DFT results

According to r²SCAN+rVV10, MoFeGe(110) (space group F-43m, cubic) (non-spin-polarized) has an E_vac − E_F of 4.58 eV.
At the r²SCAN+U level, Ni2In2O5 (space group C2/c, monoclinic) shows a largest site-resolved magnetic moment of 1.69 μB, a volume magnetization μ_0M of 0.00 T and an energy of the lowest non-ferromagnetic order relative to the ferromagnetic state of -2 meV per magnetic atom.